Calculations on a slab model of the orthorhombic Pca21 Hf0.5Zr0.5O2 (001) surface (free-standing, 8 cation layers) (alternately stacked Hf and Zr planes, polar direction parallel to c, bare faces designated by the polarization of the bulk-truncated slab) with HSE06 on r2SCAN+rVV10 geometries (remark: not checked against measurements; the film left that phase as it relaxed, and what it became depends on the search) yield a slab energy in excess of the bulk crystal divided by the total area of both surfaces of 1.461 J/m², a ΔE vs. bulk monoclinic (P21/c) of 368.5 meV per cation and an E_vac(P+ face) − E_vac(P− face) of -0.16 eV.
Calculations on Hf(NEt2)4 adsorbed on dried amorphous SiO2, with strained, exposed Si and 1.4 free OH per nm² (coverage 0.34 per nm², reacted: HfC16H41N4 (with H from the surface, on O)) with rev-vdW-DF2//r2SCAN+rVV10 (remark: the same calculation in r2SCAN+rVV10 missed its lab check; one small patch, and a learned potential made the glass; the surface is metastable, as it has a lower form; other products may be lower) yield an energy change on reactive adsorption of the gas-phase molecule (negative if exothermic) of -2.25 eV.
With DFT-HSE06, we obtain for a stack of amorphous SiO2 between TiN(001) electrodes with 1.7 more O per nm² (interface 1) (remark: one small model of the interface; this method failed its lab check) an n-type Schottky barrier height (metal Fermi level to oxide CBM) of 2.65 eV.
Calculations on an O atom (bonded to 3 In; to 4 In without the defect; 2.65 Å from the defect) at an O vacancy (charge +2; the missing O was bonded to 3 In; nearest metals In at 2.4 Å, In at 2.6 Å, In at 2.9 Å, In at 2.9 Å and Zn at 3.2 Å) in a-InGaZnO (In:Ga:Zn = 10:1:1) with DFT-r2SCAN (remark: not checked against measurements; a learned potential made the glass; without the cell's charged background, about 0.2 eV higher per unit of positive charge; with the core hole its sign may differ) yield an initial-state O 1s core-level shift (CLS) from the mean O binding energy in the defect-free film of 0.27 eV and a change in the atom's initial-state O 1s binding energy on introducing the defect of 0.09 eV.
Calculations on B-substituted wurtzite AlN (16.7% of all cation sites) with substitution limited to every second c-plane cation layer (fully relaxed Al40B8N48 supercell, single-domain) with DFT-r2SCAN (remark: not checked against measurements) yield an elastic constant C11 of 398 GPa, an elastic constant C12 of 134 GPa, an elastic constant C13 of 113 GPa, an elastic constant C33 of 410 GPa and an elastic constant C44 of 129 GPa.
Calculations on an O atom (bonded to 1 In, 1 Ga and 1 Zn; 2.79 Å from the defect) at an O vacancy holding two H (charge +2; as one H on metal and a hydroxyl; the missing O was bonded to 2 In, 1 Ga and 1 Zn; nearest metals Ga at 1.9 Å, In at 2.2 Å, In at 2.6 Å, Zn at 2.6 Å and Zn at 3.5 Å) in InGaZnO4 (amorphous, low density, 4.75 g/cm³) with DFT-r2SCAN (remark: not checked against measurements; a learned potential made the glass; without the cell's charged background, about 0.2 eV higher per unit of positive charge; with the core hole its sign may differ) yield an initial-state O 1s core-level shift (CLS) from the mean O binding energy in the defect-free film of 0.26 eV and a change in the atom's initial-state O 1s binding energy on introducing the defect of 0.28 eV.
Calculations on cyclic C(CH(CH2)(CH3))CHCHC(CH3)CHCH adsorbed on Ru(10-15) with RPBE//rev-vdW-DF2 (remark: the same calculation in rev-vdW-DF2 missed its lab check) yield a reaction energy of formation from gaseous CH4 and gaseous H2 of 9.46 eV.
Calculations on the gas-phase reaction Al(N(CH3)2)2Cp → AlH(N(CH3)2)Cp + CH3NCH2 with transition-state theory on CCSD(T)//PBE0-D3(BJ) with Lindemann falloff (remark: the same calculation in ωB97M-V missed its lab check on main-group rates) yield a log10 of the rate coefficient in s⁻¹ at 300 °C with N2 as bath gas at 100 Pa of -3.2.
Calculations on electron-impact ion-pair formation from gas-phase HfClBr giving HfCl⁺ and Br⁻ with CCSD(T)//ωB97X-D3(BJ) (remark: not checked against measurements) yield a thermochemical threshold at 0 K of 8.27 eV.
With PBEsol ΔSCF on r2SCAN+rVV10 geometries, we obtain for an Al atom (in C5H13AlO; bonded to O and 2 C, and to Si of the surface) of reacted AlMe2(OiPr) (inserted into a surface Si-Si bond) on H-terminated Si(100)-(2×1) (one H per dimer atom) (adsorbed at a surface density of 0.85 × 10¹⁴ per cm²) (remark: not checked against measurements; other products may be lower) an Al 2p3/2 CLS (ref. Al bonded to O and 2 C in gas-phase DMAI) of -2.03 eV.
Calculations on the reaction O2* → 2 O* on Co/Si-terminated CoSi2(110) with optB88-vdW//rev-vdW-DF2 (remark: the same calculation in rev-vdW-DF2 missed its lab check; it probably has a faster way to split) yield a forward activation barrier from the adsorbed reactant of 0.01 eV and an apparent activation energy relative to the gas-phase reactant of -3.16 eV.
With B2GP-PLYP-D3(BJ)//ωB97X-D3(BJ), we obtain for the gas-phase dissociation CoI(CO)2 → CoI(CO) + CO (remark: not checked against measurements) a bond dissociation energy D_0 of 0.99 eV.
With DFT-r2SCAN, we obtain for interstitial H in amorphous In-Ga-Zn-O with an In:Ga:Zn atomic ratio of 1:1:2 (one H–Zn bond (1.68 Å) and one H–Ga bond (1.70 Å), first O neighbour of H at 2.47 Å, defect in the -1 charge state) (remark: a learned potential made the glass; this method's wavenumbers just missed their lab check) a largest harmonic wavenumber of the hydrogen vibrations of 1497 cm^-1 and a Bader charge of H of -0.43 e.
With r2SCAN molecular dynamics, we obtain for one impact of a neutral 4 eV Xe atom on uncovered Pt(111) substrate (impact at 45° to the surface normal on a slab at 0 K, incoming line at perpendicular distances of 1.40 and 1.12 Å from two uppermost Pt atoms, depth positive below the highest host atom and negative above) (remark: one trajectory, not a mean) a slab kinetic energy at 1.3 fs of 0.00 eV, a slab kinetic energy at 27.2 fs of 0.00 eV, a slab kinetic energy at 53.7 fs of 0.00 eV, a slab kinetic energy at 80.2 fs of 0.00 eV, a slab kinetic energy at 107.4 fs of 0.01 eV and a slab kinetic energy at 136.8 fs of 0.11 eV.
Calculations on a V_O + H + F complex near the a-Al2O3/a-InGaZnO4 interface (0.4 angstroms inside the Al2O3 (amorphous) from interface 2) with DFT-HSE06 (remark: one site in one model) yield a total spin moment in charge state 0 of 0.00 μB.
Calculations on a Zn atom (bonded to 3 O and 1 H; to 4 O without the defect; 1.73 Å from the defect) at interstitial H (charge -1; as H on metal; nearest metals Zn at 1.6 Å, Zn at 1.7 Å, In at 2.6 Å, Ga at 2.9 Å and Zn at 3.2 Å) in amorphous In-Ga-Zn oxide (In:Ga:Zn = 2:1:1) with DFT-r2SCAN (remark: such values missed their lab check; a learned potential made the glass; usually not the lowest form at this charge; includes a lasting rearrangement of the glass) yield a ⁶⁷Zn quadrupolar coupling constant C_Q of -26.7 MHz and a η (EFG) of 0.55.
With r2SCAN+rVV10, we obtain for F incorporated on the As sublattice in In3AlAs4 (indium aluminum arsenide) in No. 215 (alloy with an ordered atomic arrangement) a shortest F–Al separation, defect charge 0 of 1.75 Å and a F displacement from the ideal lattice site, charge state 0 of 1.12 Å.
With DD-PBE0 + transition-state theory with r2SCAN prefactors, we obtain for interstitial H in amorphous In-Zn-O with an In/Zn atomic ratio of 1/1 (avg. over sites) (remark: a learned potential made the glass; not checked against measurements) a log10 k_hop(100 °C) in s⁻¹, minimum-Ea H⁺ transfer to a neighbouring O, defect charge +1 of 4.4, a log10 k_hop(250 °C) in s⁻¹, minimum-Ea H⁺ transfer to a neighbouring O, defect charge +1 of 6.9 and a log10 k_hop(400 °C) in s⁻¹, minimum-Ea H⁺ transfer to a neighbouring O, defect charge +1 of 8.1.
With ωB97M-V/SMD//B3LYP-D4, we obtain for the aqueous oxidation of the Si-Ge bond of SiH-Ge at a corner of a ten-atom cage cut from silicon and capped with H, as on a (111) face, with Si elsewhere (a cluster model of SiGe) by H2O2 (3 additional explicit water molecules, 1 M etchant, stepwise oxidation) (remark: this method missed its lab check; ωB97M-V's barriers for Ge and SiGe are far above those from measured etch rates) a gas-phase electronic contribution to the activation free energy at 25 °C of 68.2 kJ mol⁻¹, a continuum solvation component of the Gibbs free energy barrier at 25 °C of 19.9 kJ mol⁻¹, a zero-point correction to the Gibbs free energy barrier at 25 °C of -3.3 kJ mol⁻¹, a thermal correction to ΔH‡ at 25 °C (ZPE not included) of -0.1 kJ mol⁻¹ and an entropic contribution (−TΔS‡) to the Gibbs free energy of activation at 25 °C of 54.6 kJ mol⁻¹.
Calculations on MeCpH adsorbed on Sc/Si-terminated ScSi(010) (axes c < a < b) (MeCpH: 1-methylcyclopentadiene) with rev-vdW-DF2 (remark: this method missed its lab check) yield a ΔE_ads (negative for stable adsorption) of -1.50 eV and a reaction energy of formation from gaseous CH4 and gaseous H2 of 4.98 eV.
With RPBE//rev-vdW-DF2, we obtain for CH2N* dissociation to CH2* + N* over the Ru/Si-terminated CsCl-type RuSi(110) slab (remark: not checked against measurements) a ΔrE for separately adsorbed species of 1.11 eV.
Calculations on ClF3 on the wurtzite ZnO(10-10) facet, hydroxylated with 3.0 terminal and 3.0 bridging OH per nm² and carrying 3.0 H2O per nm² (coverage 0.75 per nm², reacted: split into OFCl (with O from the surface, unbound) and 2 × F (on Zn), 2 Cl-F bonds opened) with r2SCAN+rVV10 (remark: not checked against measurements; other products may be lower) yield an energy change on reactive adsorption of the gas-phase molecule (negative if exothermic) of -2.67 eV.
With r2SCAN-D4//ωB97X-D3(BJ), we obtain for neutral loss of SH on electron ionization of gaseous WCl5(SH) (products: WCl5⁺ + SH + 2 e⁻) (remark: not checked against measurements) a thermochemical threshold at 0 K of 9.94 eV.
Calculations on the aqueous equilibrium [CrO2F2(OH)]⁻ + HF ⇌ [CrO2F3]⁻ + H2O with r2SCAN-D4/SMD//B3LYP-D4 with no outer waters (remark: not checked against measurements, and ωB97M-V/SMD's mean absolute error on binding constants is 8.1 log units) yield a log K at 25 °C of 5.6.
Calculations on Heusler Ni2TiGa in Fm-3m (r2SCAN structure) with DFT-HSE06 (remark: the lattice has imaginary phonons at 295 K in one or more functionals) yield an areal ballistic conductance for transport normal to the (001) plane of 0.649 ×10¹⁵ S/m², an areal ballistic conductance for transport normal to the (110) plane of 0.713 ×10¹⁵ S/m² and an areal ballistic conductance for transport normal to the (111) plane of 0.752 ×10¹⁵ S/m².
Calculations on interstitial O2 in amorphous In-Zn-O (In:Zn = 2:1) (EF = EC, O2 gas reference) with DFT-HSE06 (remark: a learned potential made the glass; not checked against measurements, and a related check on crystals missed; without dispersion) yield a σ(E_f) across void-adjacent sites for q = 0 of 0.42 eV, a σ(E_f) across void-adjacent sites for q = -1 of 0.44 eV and a σ(E_f) across void-adjacent sites for q = -2 of 0.47 eV.
With PBE0-D3(BJ)//ωB97X-D3(BJ), we obtain for Cl⁻ production by DEA to gas-phase ReOCl2 with ReOCl as the neutral fragment (remark: not checked against measurements) a thermochemical threshold at 0 K of 0.81 eV.
Calculations on the gas-phase reaction Te(NMe2)2 + NH3 → Te(NH2)(NMe2) + HNMe2 with PBE0-D3(BJ) yield a magnitude of the imaginary frequency at the transition state of 730 cm^-1, a length of the N-H bond being cleaved at the first-order saddle point of 1.429 Å, a length of the Te-N bond being cleaved at the first-order saddle point of 2.198 Å, a transition-state N-H bond length (bond being formed) of 1.164 Å and a transition-state Te-N bond length (bond being formed) of 2.381 Å.
With TASK on r2SCAN geometries, we obtain for SnO2 (P42/mnm) with W on 2.08% of the Sn sites (5.7×10²⁰ cm⁻³) (periodic array of neutral dopants, at the undoped r2SCAN lattice, no spin-orbit coupling) (remark: not checked against measurements; one dopant per cell can't show mixed charge states; dopant states pin the Fermi level, so the carrier count is an estimate) a free electrons per dopant of 0.79.
With rev-vdW-DF2//r2SCAN+rVV10, we obtain for AlMe3 adsorbed on hydroxylated monoclinic HfO2(-111), with 2.3 terminal OH, 2.3 bridging OH and 2.3 H2O per nm² (0.76 intact molecules per nm²) (remark: not checked against measurements; a bond of the surface opens) a binding energy relative to ½ Al2Me6(g) (negative = more stable than the free dimer) of -0.87 eV.
Calculations on the Li interstitial in molybdenite (molybdenum disulfide) in No. 194 (under the most favourable growth conditions for the dopant, Δμ_Li = -1.65 eV relative to the elemental phase) with r2SCAN+rVV10 with HSE06 band edges (remark: a lower state may be missing; not checked against measurements) yield a ΔEf(q = +1) with the Fermi energy at the VBM of -0.29 eV and an E_form (EF at midgap) of 0.45 eV.
With harmonic transition-state theory on rev-vdW-DF2, we obtain for the reaction cyclo[CH(SiH3)CHCHCHCH]* → cyclo[CH(SiH2)CHCHCHCH]* + H* on Si-terminated IrSi(011) (axes b < a < c) (remark: this method missed its lab check on barriers; it probably has a faster way to split; DFT didn't follow the whole path) a log10 of the rate constant of the forward reaction in s⁻¹ at 200 °C of 4.7, a log10 of the rate constant of the forward reaction in s⁻¹ at 300 °C of 6.0, a log10 of the rate constant of the forward reaction in s⁻¹ at 400 °C of 6.9, a log₁₀(k_−1/s⁻¹), reverse step, per site with θ = 1 for each reacting adsorbate, T = 300 °C of -5.9 and a log₁₀ of the surface reaction probability per collision from the gas phase at 300 °C of 0.0.